Calculated properties

According to vdW-DF2, rock-salt ZrN [Fm-3m] has a DOS within ~0.2 eV of E_F of 0.372 states/eV per atom and a ⟨v_F⟩ of 9.364 10⁵ m/s.
According to DFT-PBEsol, RuNbO4 [Cmmm] (+2.25% shear strain between [100] and [010]) has a DOS within ~0.2 eV of E_F of 0.596 states/eV per atom, a spin polarization around the Fermi energy of -43.17 % and a maximum spin magnetic moment on a single atom of 0.577 μ_B.
According to DFT-PBEsol, SnGeSi [#156] (-3% axial strain in the [112̄0] direction) has a DOS within ~0.2 eV of E_F of 0.058 states/eV per atom, a strain energy per atom of 7.167 meV atom⁻¹ and a σ_uniaxial (tensile > 0) of -2.972 GPa.
According to TPSS, the hafnium zirconium titanium nitride HfZrTiN₃ [#44] has a DOS within ~0.2 eV of E_F of 0.375 states/eV per atom.